otherwise hydrogen-covered, 2×1-reconstructed (001) surface of silicon, reaction B(CH3)3(g) → B(CH3)2* + CH3* (dissociative adsorption) at the two atoms of one dimer (bare Si and bare Si), simulation box cross-sectional area: 2.36 nm2 | HSE06-D3(BJ)//r²SCAN+rVV10 with a ωB97M-V cluster correction (remark: not checked against measurements) | pre-reaction adsorption energy (negative = energetically favorable) -0.37 eV | reaction energy relative to the separated reactants -2.27 eV
4H-SiC(000-1) with bilayer-height steps and H termination away from the reaction site, reaction C3H8(g) → CH(CH3)2* + H* (dissociative adsorption) at two neighbouring atoms of a step's edge (bare Si and bare Si), slab model with a 2.62 nm² lateral cell | ωB97M-V//r²SCAN+rVV10 (remark: not checked against measurements; a structure isn't fully relaxed; its electronic state is in doubt) | ΔE_ads before reaction (negative if bound) -0.36 eV | reaction energy relative to the separated reactants -3.00 eV
hydroxylated (010) surface of β-Ga2O3 with terminal and bridging OH densities of 5.8 and 5.8 nm⁻², respectively, reaction OH* + EtSH → SEt* + H2O (surface group's replacement), slab model with a 1.37 nm² lateral cell | ωB97M-V//r²SCAN+rVV10 (remark: not checked against measurements) | ΔE_ads before reaction (negative if bound) -0.74 eV | E_rxn (separated products vs. separated reactants) -0.21 eV | energy of reaction from isolated reactants to isolated products, at the best site identified -0.34 eV | energy of reaction from isolated reactants to adsorbed products, before any product desorbs -0.78 eV | desorption energy of the gaseous product 0.56 eV
β-Si3N4(0001) with surface group densities of 6.0 nm⁻² for NH2 and 6.0 nm⁻² for NH, etch step (*N)2(*NH)SiBr + H2O(g) → (*N)2SiBr(OH)···*NH2 (H2O adding across the Si-N back bond (to *NH)), simulation box with 1.50 nm² in-plane area | HSE06-D3(BJ)//r²SCAN+rVV10 (remark: not checked against measurements) | energy of adsorption before reaction (negative = favourable) -0.48 eV